Calculated properties

W4Mn5Cr3Ge2Si2 (Fmm2) was studied in DFT (r2SCAN), where its mean distance from Cr to its 14 nearest neighbours equals 2.704 Å.